DFT results

crystal & symmetry & system & theory & result \\
\hline
triclinic SnPb$_2$O$_4$ & #1 & +1.5% biaxial strain parallel to (001) & r2SCAN+SOC & calculated band gap 2.16 eV \\
tetragonal KAgGa$_2$S$_4$ & #121 & - & AK13 & mean electronic relative permittivity 4.340; long-wavelength refractive index (mean over directions) 2.083 \\